Calculated properties

Compound, System, Method, Remark, Result
NH₂ on Rh(211), -, rev-vdW-DF2, -, shortest bond from adsorbate N to surface Rh 2.05 Å; N-H bond length within the adsorbate 1.02 Å
bare Ru(0001), "reaction Ru(chd)(CO)3 → Ru(chd)(CO)2* + CO* (Ru(chd)(CO)3 = tricarbonyl(1,3-cyclohexadiene)ruthenium) at a full inhibitor layer of bis(dimethylamino)dimethylsilane (bound by SiMe2(NMe2)2 → SiC6H17N2* + ½ H2; 1.9 per nm²), 1.57 nm² cell, gas at 10 Pa", transition-state theory on rev-vdW-DF2//r²SCAN+rVV10, "not checked against measurements; from a constrained structure, not a true saddle; the inhibitors move aside, over an unknown barrier; the rate leaves out the wait in a deeper state, so may be far too fast; the top may be a constrained point on the way into the layer; with estimated vibrations", "log10 of the net rate per site in s⁻¹, ignoring competing reactions (150 °C) -10.7; log10 of the net rate per site in s⁻¹, ignoring competing reactions (250 °C) -9.1; log10 of the net rate per site in s⁻¹, ignoring competing reactions (350 °C) -7.9"